Simulation summary

In2NaI2Cl (C2/c) / r²SCAN (remark: doubtful: the cell and its end members may not have kept one structure) / energy of mixing from NaIn2I3 and NaIn2Cl3 in the Immm structure: -18.31 meV/atom
Na2In4I3Cl3 (C2) / r²SCAN (remark: doubtful: the cell and its end members may not have kept one structure) / energy of mixing from NaIn2I3 and NaIn2Cl3 in the Immm structure: -11.90 meV/atom